DFT results

According to DFT (LDA), Hf3ZrCN3 (Pm-3m) (+0.8% biaxial strain in the (110) plane) has a density of states within about 0.2 eV of the Fermi level of 0.279 states/eV per atom.
According to DFT-r2SCAN, ScTiMn4 (F-43m, no. 216) (-1% biaxial strain in the (111) plane) (remark: doubtful) has a density of states within about 0.2 eV of the Fermi level of 0.618 states/eV per atom, a spin polarisation near the Fermi level of 56.88 %, a largest spin moment on one atom of 2.089 μB, an energy relative to the unstrained cell of 1.394 meV/atom and a mean in-plane stress, positive in tension of -0.922 GPa.
According to DFT-HSE06, Nb2CrCu (Fm-3m) has a density of states within about 0.2 eV of the Fermi level of 0.568 states/eV per atom.
According to DFT-PBEsol, AuCuSn (I4/mmm, no. 139) has a density of states within about 0.2 eV of the Fermi level of 0.296 states/eV per atom, a shear modulus (Hill average) of 34.23 GPa, a Young's modulus (Hill average) of 92.99 GPa, an elastic constant C11 of 142.5 GPa, an elastic constant C12 of 79.18 GPa and an elastic constant C13 of 93.40 GPa.
According to DFT-r2SCAN, BaIr2BP (I4mm, no. 107) has a density of states within about 0.2 eV of the Fermi level of 0.235 states/eV per atom, a Drude plasma energy (mean over directions) of 2.738 eV, a Drude plasma energy (in the basal plane) of 2.644 eV, a Drude plasma energy (along c) of 2.917 eV, a resistivity times mean free path, ρλ (mean over directions) of 32.64 10⁻¹⁶ Ω m² and a resistivity times mean free path, ρλ (in the basal plane) of 35.36 10⁻¹⁶ Ω m².
According to DFT-PBEsol, Hf3Au2 (I4/mmm, no. 139) has a density of states within about 0.2 eV of the Fermi level of 1.034 states/eV per atom, a shear modulus (Hill average) of 58.68 GPa, a Young's modulus (Hill average) of 154.1 GPa, an elastic constant C11 of 183.1 GPa, an elastic constant C12 of 112.6 GPa and an elastic constant C13 of 118.0 GPa.
At the HISS level, YNi3Zn2 (P6/mmm) (on the lattice of YNi3Cu2) shows a density of states within about 0.2 eV of the Fermi level of 0.375 states/eV per atom and a largest spin moment on one atom of 0.020 μB.
At the WC level, IrPt3 (Pmmm, no. 47) shows a density of states within about 0.2 eV of the Fermi level of 1.591 states/eV per atom and a mean Fermi velocity of 3.137 10⁵ m/s.
At the LAK level, Hf2Pb (Cmcm, no. 63) shows a density of states within about 0.2 eV of the Fermi level of 0.740 states/eV per atom.
At the DFT-PBEsol level, NbSi4C2Ge3 (Imm2) shows a density of states within about 0.2 eV of the Fermi level of 0.446 states/eV per atom.
At the DFT-r2SCAN level, Mo4Rh3Pt (Cmm2, no. 35) shows a density of states within about 0.2 eV of the Fermi level of 0.606 states/eV per atom.
According to DFT-r2SCAN, NbAl3 (P4/mmm) has a density of states within about 0.2 eV of the Fermi level of 0.418 states/eV per atom, a mean Fermi velocity of 5.986 10⁵ m/s, a shear modulus (Hill average) of 42.21 GPa, a Young's modulus (Hill average) of 112.8 GPa, an elastic constant C11 of 254.4 GPa and an elastic constant C12 of 61.37 GPa.